r²SCAN gives monoclinic (P21/c) Hf0.25Zr0.75O2 with uncompensated vacancies on 4.69% of the O sites (stress-free, one quasi-random Zr24Hf8O61 cell) (remark: not checked against measurements) a mean static dielectric constant at fixed strain of 19.7, a tr(ε_∞)/3 of 5.57, a lowest eigenvalue of the clamped static dielectric tensor of 15.9, an intermediate principal value of the clamped static dielectric tensor of 20.7 and a largest principal static dielectric constant at fixed strain of 22.6.